First-principles data

Calculations on the reaction O-H* + CoCp2 → O-Co(C5H5)* + CpH (CoCp2 = bis(cyclopentadienyl)cobalt) at a full inhibitor layer of bis(dimethylamino)dimethylsilane (bound by SiMe2(NMe2)2 + H* → SiC4H12N* + C2H7N; 2.1 per nm²), less one molecule per cell, on amorphous SiO2 with 4.1 OH/nm² (1.45 nm² cell, gas at 10 Pa) with transition-state theory on rev-vdW-DF2//r2SCAN+rVV10 (remark: not checked against measurements; from a constrained structure, not a true saddle; one patch of a glass that a learned potential made; the reference layer relaxed to a lower form; the slab has a lower form; with estimated vibrations) yield a log10 of the net rate per site in s⁻¹, ignoring competing reactions (150 °C) of -9.8, a log10 of the net rate per site in s⁻¹, ignoring competing reactions (250 °C) of -8.1 and a log10 of the net rate per site in s⁻¹, ignoring competing reactions (350 °C) of -6.9.
Calculations on the reaction [C5H14NSi]* + HfCl4 → Cl* + [C5H14NSi]HfCl3* at a full inhibitor layer of (dimethylamino)trimethylsilane (bound by SiMe3(NMe2) → SiC5H14N* + ½ H2; 1.9 per nm²) on bare (0001) face of ruthenium (1.57 nm² cell, gas at 10 Pa) with transition-state theory on rev-vdW-DF2//r2SCAN+rVV10 (remark: not checked against measurements; the product can fall back, so it assumes a further step that takes 1 s; with estimated vibrations) yield a log10 of the net rate per site in s⁻¹, ignoring competing reactions (150 °C) of -16.4, a log10 of the net rate per site in s⁻¹, ignoring competing reactions (250 °C) of -15.8 and a log10 of the net rate per site in s⁻¹, ignoring competing reactions (350 °C) of -15.4.
With transition-state theory on optB88-vdW//r2SCAN+rVV10, we obtain for the reaction [CH3O3S]* + Mo(CO)6 → [CH3O3S]Mo(CO)5* + CO at a full inhibitor layer of methanesulfonic acid (bound by MeSO3H → CH3SO3* + ½ H2; 6.1 per nm²), less one molecule per cell, on bare (110) face of tungsten (1.48 nm² cell, gas at 10 Pa) (remark: not checked against measurements; with estimated vibrations) a log10 of the net rate per site in s⁻¹, ignoring competing reactions (150 °C) of -12.3, a log10 of the net rate per site in s⁻¹, ignoring competing reactions (250 °C) of -10.5 and a log10 of the net rate per site in s⁻¹, ignoring competing reactions (350 °C) of -9.2.
Calculations on the reaction HfI4 → HfI3* + I* on bare Mo(110) (1.12 nm² cell, gas at 10 Pa) with transition-state theory on rev-vdW-DF2//r2SCAN+rVV10 (remark: this method missed its lab check on sticking probabilities; no saddle was found; the path is probably at a poor site; the product can fall back, so it assumes a further step that takes 1 s) yield a log10 of the net rate per site in s⁻¹, ignoring competing reactions (150 °C) of -4.1, a log10 of the net rate per site in s⁻¹, ignoring competing reactions (250 °C) of -3.4, a log10 of the net rate per site in s⁻¹, ignoring competing reactions (350 °C) of -2.8 and a log10 of the net rate per site in s⁻¹, ignoring competing reactions (450 °C) of -2.4.
With transition-state theory on optB88-vdW//r2SCAN+rVV10, we obtain for the reaction [C11H19O2]* + HfCl4 → Cl* + [C11H19O2]HfCl3 at a full inhibitor layer of 2,2,6,6-tetramethyl-3,5-heptanedione (enol) (bound by Hthd + NH2* → C11H19O2* + NH3; 1.7 per nm²) on amorphous Si3N4 with 4.3 NH2 and 4.3 NH per nm² (1.16 nm² cell, gas at 10 Pa) (remark: not checked against measurements; from a constrained structure, not a true saddle; its edge-sharing tetrahedra may be unusually reactive; one patch of a glass that a learned potential made; the final products' energy is unknown; the slab has a lower form; with estimated vibrations) a log10 of the net rate per site in s⁻¹, ignoring competing reactions (150 °C) of -35.0, a log10 of the net rate per site in s⁻¹, ignoring competing reactions (250 °C) of -28.6 and a log10 of the net rate per site in s⁻¹, ignoring competing reactions (350 °C) of -24.3.
With transition-state theory on optB88-vdW//r2SCAN+rVV10, we obtain for the reaction [C2F3O2]* + Ru(tmm)(CO)3 → [C2F3O2]Ru(tmm)(CO)2* + CO (Ru(tmm)(CO)3 = tricarbonyl(trimethylenemethane)ruthenium) at a full inhibitor layer of CF3COOH (bound by CF3COOH → C2O2F3* + ½ H2; 6.1 per nm²) on bare (111) face of copper (1.48 nm² cell, gas at 10 Pa) (remark: not checked against measurements; a higher saddle may lie on the way; a spectator ligand has slipped on or left its metal; with estimated vibrations) a log10 of the net rate per site in s⁻¹, ignoring competing reactions (150 °C) of -25.1, a log10 of the net rate per site in s⁻¹, ignoring competing reactions (250 °C) of -20.4 and a log10 of the net rate per site in s⁻¹, ignoring competing reactions (350 °C) of -17.2.
Calculations on the reaction butanal → C4H7O* + H* (by C-H scission) on TiN(111) with θ(O) = 1 at the next N sites and θ(H) = 1/3 on top of the O (0.93 nm² cell, gas at 10 Pa) with transition-state theory on r2SCAN+rVV10 (remark: this method missed its lab check on sticking probabilities; a by-product's leaving isn't counted; a lower path may exist; the product can fall back, so it assumes a further step that takes 1 s; with estimated vibrations) yield a log10 of the net rate per site in s⁻¹, ignoring competing reactions (150 °C) of -41.8, a log10 of the net rate per site in s⁻¹, ignoring competing reactions (250 °C) of -36.7, a log10 of the net rate per site in s⁻¹, ignoring competing reactions (350 °C) of -33.2 and a log10 of the net rate per site in s⁻¹, ignoring competing reactions (450 °C) of -30.7.
Calculations on the reaction O-H* + RuCp2 → O-Ru(C5H5)* + CpH (RuCp2 = bis(cyclopentadienyl)ruthenium) on amorphous HfO2 with 6.7 OH/nm² (1.19 nm² cell, gas at 10 Pa) with transition-state theory on optB88-vdW//r2SCAN+rVV10 (remark: r2SCAN+rVV10 missed its lab check on sticking probabilities; one patch of a glass that a learned potential made) yield a log10 of the net rate per site in s⁻¹, ignoring competing reactions (150 °C) of -12.7, a log10 of the net rate per site in s⁻¹, ignoring competing reactions (250 °C) of -9.5, a log10 of the net rate per site in s⁻¹, ignoring competing reactions (350 °C) of -7.8 and a log10 of the net rate per site in s⁻¹, ignoring competing reactions (450 °C) of -6.7.
With transition-state theory on r2SCAN+rVV10, we obtain for the reaction [C5H7O2]* + Mo(cht)(CO)3 → [C5H7O2]Mo(cht)(CO)2* + CO (Mo(cht)(CO)3 = tricarbonyl(cycloheptatriene)molybdenum) at a full inhibitor layer of acetylacetone (enol) (bound by Hacac + OH* → C5H7O2* + H2O; 3.6 per nm²), less one molecule per cell, on amorphous Al2O3 with 7.2 OH per nm² (1.11 nm² cell, gas at 10 Pa) (remark: not checked against measurements; a lower path may exist; from a constrained structure, not a true saddle; one patch of a glass that a learned potential made; the slab has a lower form; the top may be a constrained point on the way into the layer; with estimated vibrations) a log10 of the net rate per site in s⁻¹, ignoring competing reactions (150 °C) of -27.2, a log10 of the net rate per site in s⁻¹, ignoring competing reactions (250 °C) of -22.4 and a log10 of the net rate per site in s⁻¹, ignoring competing reactions (350 °C) of -19.2.